PET-OMat-S (machine-learned potential) run on Ge4SSeTe2 (space group R3m) finished: lowest zone-centre optic mode frequency (negative when imaginary) = 41.24 cm-1
DFT-r2SCAN run on WInO4 (space group P21/c), -3.6% uniaxial strain along [100], other dimensions held finished: lowest zone-centre optic mode frequency (negative when imaginary) = 90.16 cm-1